Calculated properties

At the WC level, Ga3AlN3Sb (Pmm2, #25) (remark: doubtful: it includes the strain energy of another functional's geometry) shows an E_form of -0.34 eV/atom.
According to LDA, brookite titanium dioxide (biaxial ε∥ = +1.2%, (001) plane) has a strain-induced change in total energy of 3.001 meV atom⁻¹ and a direction-averaged in-plane stress σip (positive for tension) of 3.846 GPa.
At the PBE level, Nb2VGe2 (P4/mbm, #127) shows an atomic volume of 16.2 Å^3/atom.
At the r2SCAN level, SrCaTi2O6 (Cmmm, #65) (cell parameters taken from SrCaZr2O6) shows a theoretical energy band gap of 1.95 eV.
According to LAK, Ta2Nb2CN3 (I4/mmm, #139) (P = 5 GPa) has a density of states N(E) averaged over approximately EF ± 0.2 eV of 0.443 states/eV per atom.
At the PBE0@PBE level, InAlAsP (Pmm2) shows a theoretical lowest direct band-gap energy E_dir of 2.189 eV.
According to r2SCAN, Ga2AlPAs2 (P3m1) (+1.5% biaxial strain in the (11-20) plane, other dimensions held) (remark: without LO-TO splitting) has a highest optical phonon frequency at Γ of 402 cm^-1.
According to PBEsol, Al7PAs5Sb (R3m) has a density ρ of 3.629 g cm⁻³, a mean NN distance of 2.455 angstrom, a lattice parameter a of 4.043 angstrom, a unit cell dimension c of 69.44 angstrom and an average of the 4 shortest interatomic distances from the Al site of 2.479 angstrom.
According to PBEsol, PtNiCu3 (P3m1, #156) has a density ρ of 11.22 g cm⁻³, a mean NN distance of 2.396 angstrom, a lattice parameter a of 3.936 angstrom, a unit cell dimension c of 4.904 angstrom and an average distance from the Cu site to the atoms in its nearest-neighbour shell of 2.543 angstrom.
At the PET-MAD-S 1.6 (machine-learned potential) level, MgZn3Te4 (I-42m) (+1.6% uniaxial strain along [110]) shows a strain-induced change in total energy of 1.296 meV atom⁻¹ and a uniaxial stress σ (positive in tension) of 0.864 GPa.
At the optB88-vdW level, InGa2AlO6 (Cm) (remark: doubtful) shows a directionally averaged hole effective mass (harmonic mean) of 4.849 m0.
At the PBE level, VW4GeSi9 (I4mm, #107) shows a density of states N(E) averaged over approximately EF ± 0.4 eV of 0.225 states/eV per atom.
According to PBE, Ga5Al3N8 (Cm) (-2.4% biaxial strain in the (001) plane) has a lattice parameter a of 10.76 angstrom, a lattice constant b of 6.215 angstrom, a unit cell dimension c of 5.226 angstrom, a density ρ of 5.149 g cm⁻³, a mean NN distance of 1.895 angstrom and a d_min(N–first shell) of 1.872 angstrom.
According to PET-MAD-S 1.6 (machine-learned potential), La3ScC (Pm-3m) (remark: without LO-TO splitting) has a highest optical phonon frequency at Γ of 171 cm^-1.
At the rev-vdW-DF2 level, Sn4ZnS5 (I4/mmm, #139) shows an atomic volume of 23.9 Å^3/atom.
According to LDA, ScGa2Al3N6 (P3m1, #156) has an electron effective mass m* of 0.95 m0.